Simulation summary

Task: estimate the r2SCAN0 result for rhombohedral InGaSSe (No. 160).
Answer: theoretical bandgap 2.46 eV

Task: estimate the DFT-PBEsol result for Ga4GeSb2Te (Cm).
Answer: energy relative to the I-42m ordering 26.13 meV/atom

Task: estimate the DFT-r2SCAN result for VZnGa2 (I-4m2) (-1.2% uniaxial strain along [001]).
Answer: average DOS within approximately ±0.2 eV of the Fermi level 0.471 states/eV per atom, mean Fermi speed 3.927 10⁵ m/s, strain energy 1.326 meV/atom and tension-positive uniaxial stress -2.547 GPa

Task: estimate the DFT-HSE06 result for rhombohedral SrTl2Se2O8 (No. 166).
Answer: heat of formation -1.24 eV per atom

Task: estimate the r2SCAN+D3(BJ) result for monoclinic ordered GaSe0.5S0.5 (No. 8) (uniaxially strained by -1% along [100]).
Answer: volume 23.4 Å^3/atom

Q: What does DFT (LDA) give for CoCu2 (P-3m1)?
A: The net magnetization is 0.47 Bohr magnetons per atom.

Task: estimate the PET-OMat-S (machine-learned potential) result for trigonal FeSb2O6 (No. 162).
Answer: volume 12.4 Å^3/atom

Q: What does DFT-PBEsol give for tetragonal PdIn5 (No. 123) (+1.5% [110] uniaxial strain, lateral dimensions fixed)?
A: The average DOS within approximately ±0.2 eV of the Fermi level is 0.381 states/eV per atom, the strain energy is 1.237 meV/atom and the tension-positive uniaxial stress is 1.106 GPa.

Q: What does r2SCAN+D3(BJ) give for monoclinic C2N2O6S2 (No. 15) (P = 3 GPa) (remark: doubtful)?
A: The directionally averaged hole effective mass (harmonic mean) is 6.083 m0.

Q: What does DFT-PBEsol give for GaAlO3 (R3m) (remark: without LO-TO splitting)?
A: The highest optical phonon frequency at Γ is 769 1/cm.

Task: estimate the DFT-r2SCAN result for hexagonal RbScTe2 (No. 194).
Answer: theoretical lowest direct band-gap energy E_dir 1.706 eV

Q: What does DFT-PBEsol give for Sr3Ga3Ge2TaO14 (P321) (+3% biaxial strain in the (0001) plane)?
A: The strain energy is 10.97 meV/atom and the half-trace of the in-plane stress tensor (compression negative) is 4.189 GPa.